A surface W atom (bonded to 10 W, and to Cl of the adsorbate; level with the adsorbate-free surface's top heavy atom; one of 3 alike) beside intact adsorbed SiCl4 on bare W(110) (coverage 0.88 per nm²) was studied in RPBE ΔSCF on r2SCAN+rVV10 geometries (remark: its lab check passed, but had no case like this; at best metastable, as a reacted form is lower), where its core-level W 4f7/2 binding energy (from the Fermi level, calibrated to one measured line) equals 31.22 eV and its core-level W 4f7/2 binding-energy shift (relative to the substrate's own line) equals -0.17 eV.